DFT results

Task: estimate the optB88-vdW//rev-vdW-DF2 result for CH3OH* → CH3O* + H* on Mo(110) precovered with 10.7 O/nm² (periodic surface cell of 1.12 square nanometres) (remark: the same calculation in rev-vdW-DF2 missed its lab check on clean surfaces' barriers; the layer rearranges into a lower form than its reference; the layer has a lower arrangement that the search missed).
Answer: reverse barrier referenced to the products adsorbed separately 1.97 eV

Task: estimate the RPBE//rev-vdW-DF2 result for the reaction CH3C(CH2)N* → CH3CN* + CH2* on Si-terminated CoSi2(111) precovered with 5.4 N per nm² (1.12 nm² cell) (remark: the surface itself rearranges; the layer rearranges into a lower form than its reference; the layer has a lower arrangement that the search missed; the barrier may be too high, as the path starts above the reactants' lowest state; may include a further rebuilding of the surface; the layer is metastable).
Answer: reverse barrier referenced to the products adsorbed separately 1.19 eV

Q: What does RPBE//rev-vdW-DF2 give for the reaction Si2H6* → SiH3SiH2* + H* on Si-terminated tetragonal MoSi2(112) precovered with 3.6 (Cp) per nm² (1.65 nm² cell) (remark: the layer rearranges into a higher form than its reference, and a lower one may exist; the search may have missed a lower arrangement of the layer)?
A: The reverse barrier referenced to the products adsorbed separately is 0.76 eV and the transition-state level on the energy profile, with the gas-phase reactant as zero is 1.83 eV.

Q: What does optB88-vdW//rev-vdW-DF2 give for the reaction Si2H6* → 2 SiH3* on Rh(211) precovered with 1.7 hfac per nm² (1.78 nm² cell, hfac: hexafluoroacetylacetonate) (remark: the same calculation in rev-vdW-DF2 missed its lab check on clean surfaces' barriers; an adsorbed state may be short-lived; the layer has a lower arrangement that the search missed; the layer rearranges into a higher form than its reference, and a lower one may exist; the search may have missed a lower arrangement of the layer; the path may rise further; only an estimate, as no saddle converged)?
A: The reverse barrier referenced to the products adsorbed separately is 4.53 eV.

Q: What does r2SCAN+rVV10//rev-vdW-DF2 give for the reaction SiH3SiH2* → SiH3* + SiH2* on Si-terminated Mo3Si(110) precovered with 4.4 Cl per nm² (1.35 nm² cell) (remark: the same calculation in rev-vdW-DF2 missed its lab check on clean surfaces' barriers)?
A: The reverse barrier referenced to the products adsorbed separately is 0.97 eV and the change in transition-state energy from the clean surface, with both energies relative to the gas is -0.19 eV.

Q: What does RPBE//rev-vdW-DF2 give for the reaction SiH3CH3* → SiH2CH3* + H* on Ru/Si-terminated CsCl-type RuSi(110) with 3.1 PF3 per nm² preadsorbed (periodic surface cell of 0.97 square nanometres)?
A: The reverse barrier referenced to the products adsorbed separately is 0.39 eV, the transition-state level on the energy profile, with the gas-phase reactant as zero is 0.00 eV and the change in transition-state energy from the clean surface, with both energies relative to the gas is 0.48 eV.

Q: What does rev-vdW-DF2 give for the reaction CuI* + H* → Cu* + HI* on Al-terminated θ-CuAl2(001) precovered with 19.2 H per nm² (periodic surface cell of 1.46 square nanometres) (remark: this method missed its lab check on clean surfaces' barriers; the surface itself rearranges; the layer rearranges into a higher form than its reference, and a lower one may exist; the path's real top is probably higher; only an estimate, as no saddle converged)?
A: The reverse barrier referenced to the products adsorbed separately is 0.39 eV.

Task: estimate the RPBE//rev-vdW-DF2 result for the reaction HCOOH* → HCO* + OH* on Ir(111) precovered with 1.9 (Cp) per nm² (1.61 nm² cell) (remark: the layer has a lower arrangement that the search missed).
Answer: reverse barrier referenced to the products adsorbed separately 0.32 eV

Task: estimate the optB88-vdW//rev-vdW-DF2 result for the reaction N2H4* → 2 NH2* on Ru(10-15) precovered with 2.2 tmm per nm² (1.35 nm² cell, tmm: trimethylenemethane) (remark: the same calculation in rev-vdW-DF2 missed its lab check on clean surfaces' barriers; the layer has a lower arrangement that the search missed; counts from the reactant's rearranged layer; the search may have missed a lower arrangement of the layer).
Answer: reverse barrier referenced to the products adsorbed separately 3.01 eV and change in transition-state energy from the clean surface, with both energies relative to the gas 0.37 eV

Q: What does RPBE//rev-vdW-DF2 give for the surface reaction Si3H8* → SiH3SiH2SiH2* + H* on the silicon-terminated (111) face of C54-phase TiSi2 at an initial C6H6 coverage of 1.7 per nm² (periodic surface cell of 1.82 square nanometres) (remark: an adsorbed state may be short-lived; the saddle is mainly another motion than the bond's breaking)?
A: The reverse barrier referenced to the products adsorbed separately is 0.38 eV.